DFT results

GGA-PBE run on Nd3Ta2N6 in No. 139 finished: ρ_calc = 8.94 g/cm3, E_hull (compound itself excluded from the hull) = -114 meV per atom, N(EF) = 0.15 per eV per atom
r²SCAN run on Li2IrP in No. 194 finished: enthalpy of formation = -0.60 eV/atom
evGW0 from r²SCAN run on Na4SiO4 in No. 2 finished: smallest direct gap from eigenvalue self-consistent GW0 = 7.25 eV
r²SCAN+rVV10 run on KB3O5 in No. 19 finished: bulk modulus B0 = 34 GPa